Ta at the (11-23)[1-100] symmetric tilt grain boundary in hcp Ru (substituting for Ru 2.6 Å from the boundary plane, one solute atom per 0.83 nm²) was studied in r²SCAN (remark: this method missed its lab check), where its E_seg relative to a substitutional site in bulk Ru (negative if bound) equals -0.11 eV.